## RhAgZn2 (P4/mmm, tetragonal)
r²SCAN results
Fermi-level DOS projected onto Rh 4d orbitals (per eV per Rh atom): 0.32
Fermi-level DOS projected onto Ag 4d orbitals (per eV per Ag atom): 0.019
Fermi-level DOS projected onto Zn 3d orbitals (per eV per Zn atom): 0.005

## Ba3LaAl2O8 (P2/c, monoclinic)
r²SCAN results
magnitude of CQ(Al): 1.68 MHz
max. NQR freq. (Al): 0.475 MHz

## VRh8Pt2 (P-1, triclinic)
r²SCAN results
⟨V_Bader⟩(V): 9.1 Å³
⟨V_Bader⟩(Rh): 14.0 Å³
⟨V_Bader⟩(Pt): 15.9 Å³

## KAuS2 (P4/mbm, tetragonal)
r2SCAN+rVV10 results
electron DOS effective mass: 3.0 m_0
electron effective density of states (Nc) at room temperature: 1.3e+20 cm⁻³
energy offset of the second conduction band from the first: 0.00 eV
hole effective mass: 2.0 m_0
valence band DOS mass: 2.1 m_0
Nv at room temperature: 7.8e+19 cm⁻³

## CuScSe2 (P2/m, monoclinic)
r²SCAN results
computed direct band gap: 1.09 eV

## HgAl2Cl8 (C2/c, monoclinic)
r2SCAN+rVV10 results
mean Bader charge on mercury atoms: 0.98 e
mean Bader charge on aluminum atoms: 2.45 e
mean Bader charge on chlorine atoms: -0.74 e

## Sr2CdI6 (P-31m, trigonal)
r2SCAN+rVV10 results
electron DOS effective mass: 0.58 m_0
electron effective density of states (Nc) at room temperature: 1.1e+19 cm⁻³
energy offset of the second conduction band from the first: 1.85 eV
hole effective mass: 1.0 m_0
valence band DOS mass: 1.3 m_0
Nv at room temperature: 3.8e+19 cm⁻³

## Ca2CoAuN (P4/mmm)
r²SCAN results
magnitude of the Co spin magnetic moment with spin-orbit coupling: 1.23 μB